formula	system	theory	remark	result
wurtzite GaN with 16.7% Y on the cation sublattice	(0001) film, εxx = εyy = -3%, single SQS cell (Ga40Y8N48), single ferroelectric domain	DFT-LDA	the same calculation in r2SCAN+rVV10 missed its lab check	piezoelectric charge constant d33,f of a clamped film, perpendicular to the film plane 2.05 pm/V
magnesium- and zirconium-codoped wurtzite AlN, with 8.33% and 8.33% of cation sites occupied, respectively	(0001) film, εxx = εyy = 0%, single SQS cell (Al40Mg4Zr4N48), single ferroelectric domain	GGA-PBEsol	the same calculation in r2SCAN+rVV10 missed its lab check	piezoelectric charge constant d33,f of a clamped film, perpendicular to the film plane 7.27 pm/V
wurtzite AlN with 33.3% Lu on the cation sublattice	(0001) film, εxx = εyy = -3%, single SQS cell (Al32Lu16N48), single ferroelectric domain	GGA-PBEsol	the same calculation in r2SCAN+rVV10 missed its lab check	piezoelectric charge constant d33,f of a clamped film, perpendicular to the film plane 4.96 pm/V
polar orthorhombic (Pca21) HfO2 with La on 6.25% of the cation sites and compensating vacancies on 1.56% of the O sites	(111) film at +2% biaxial strain, one quasi-random Hf30La2O63 cell, single domain, axis 1 the long one and 3 along the polarization as counted from fluorite	GGA-PBEsol	not checked against measurements	piezoelectric charge constant d33,f of a clamped film, perpendicular to the film plane -1.15 pm/V
Si-doped, O-deficient polar orthorhombic Pca2_1 Hf0.5Zr0.5O2 with Si on 6.25% of cation sites and uncompensated vacancies on 3.12% of O sites	σ = 0, Hf15Zr15Si2O62 SQS (one configuration), monodomain, direction 1 = longest axis, direction 3 = +P defined from the fluorite structure	GGA-PBEsol	not checked against measurements; the polar phase is strongly distorted; functionals disagree widely	piezoelectric strain coefficient d33,f of a laterally clamped film, along c -5.05 pm/V
wurtzite ZnO with 8.33% Be on the cation sublattice	(0001) film, εxx = εyy = -3%, single SQS cell (Zn44Be4O48), single ferroelectric domain	DFT-LDA	the same calculation in r2SCAN+rVV10 missed its lab check	piezoelectric charge constant d33,f of a clamped film, perpendicular to the film plane 3.06 pm/V
polar orthorhombic (Pca21) Hf0.5Zr0.5O2 with Y on 6.25% of the cation sites and compensating vacancies on 1.56% of the O sites	(111) film at -1% biaxial strain, one quasi-random Hf15Zr15Y2O63 cell, single domain, axis 1 the long one and 3 along the polarization as counted from fluorite	DFT-LDA	not checked against measurements	piezoelectric charge constant d33,f of a clamped film, perpendicular to the film plane -2.20 pm/V
polar orthorhombic (Pca21) ZrO2 with Ti on 6.25% of the cation sites	(001) film at -3% biaxial strain, one quasi-random Zr30Ti2O64 cell, single domain, axis 1 the long one and 3 along the polarization as counted from fluorite	r²SCAN+rVV10	not checked against measurements; functionals disagree widely	piezoelectric charge constant d33,f of a clamped film, perpendicular to the film plane -1.27 pm/V
polar o-phase (Pca21) HfO2 containing uncompensated O vacancies at a site concentration of 1.56%	single-domain (111)-oriented film, 0% biaxial strain, Hf32O63 supercell, axis 1 along the long axis, axis 3 along the polarization referenced to fluorite	r2SCAN meta-GGA	not checked against measurements	piezoelectric charge constant d33,f of a clamped film, perpendicular to the film plane -1.77 pm/V
Sr-doped polar orthorhombic Hf0.5Zr0.5O2 (Pca2₁) with Sr on 6.25% of cation sites and charge-compensating vacancies on 3.12% of O sites	(001) thin film under -2% epitaxial strain, equal biaxial, one Hf15Zr15Sr2O62 SQS supercell, single-domain, Cartesian 1 along the longest lattice vector of the polar cell, 3 along +P with fluorite as the zero of polarization	r2SCAN meta-GGA	not checked against measurements; functionals disagree widely	piezoelectric charge constant d33,f of a clamped film, perpendicular to the film plane -2.15 pm/V
calcium- and titanium-codoped wurtzite GaN, with 8.33% and 8.33% of cation sites occupied, respectively	(0001) film, εxx = εyy = +2%, single SQS cell (Ga40Ca4Ti4N48), single ferroelectric domain	GGA-PBEsol	the same calculation in r2SCAN+rVV10 missed its lab check	piezoelectric charge constant d33,f of a clamped film, perpendicular to the film plane 5.71 pm/V
wurtzite AlN with 27.1% Sc on the cation sublattice	(0001) film, εxx = εyy = 0%, single SQS cell (Al35Sc13N48), single ferroelectric domain	GGA-PBEsol	not checked against measurements	piezoelectric charge constant d33,f of a clamped film, perpendicular to the film plane 10.88 pm/V
La,Ta-codoped polar orthorhombic ZrO2 (Pca2₁) with 6.25% La and 6.25% Ta on the cation sites	(001) thin film under 0% epitaxial strain, equal biaxial, one Zr28La2Ta2O64 SQS supercell, single-domain, Cartesian 1 along the longest lattice vector of the polar cell, 3 along +P with fluorite as the zero of polarization	r2SCAN meta-GGA	not checked against measurements	piezoelectric charge constant d33,f of a clamped film, perpendicular to the film plane -4.80 pm/V
zinc- and zirconium-codoped wurtzite AlN, with 16.7% and 16.7% of cation sites occupied, respectively	(0001) film, εxx = εyy = +3%, single SQS cell (Al32Zn8Zr8N48), single ferroelectric domain	r2SCAN meta-GGA	the same calculation in r2SCAN+rVV10 missed its lab check	piezoelectric charge constant d33,f of a clamped film, perpendicular to the film plane 13.89 pm/V
wurtzite AlN with La on 8.33% of the cation sites	(0001) film at -3% biaxial strain, one quasi-random Al44La4N48 cell, single domain	r²SCAN+rVV10	this method missed its lab check	piezoelectric charge constant d33,f of a clamped film, perpendicular to the film plane 2.55 pm/V
zinc- and silicon-codoped wurtzite AlN, with 8.33% and 8.33% of cation sites occupied, respectively	(0001) film, εxx = εyy = -3%, single SQS cell (Al40Zn4Si4N48), single ferroelectric domain	r2SCAN meta-GGA	the same calculation in r2SCAN+rVV10 missed its lab check	piezoelectric charge constant d33,f of a clamped film, perpendicular to the film plane 1.88 pm/V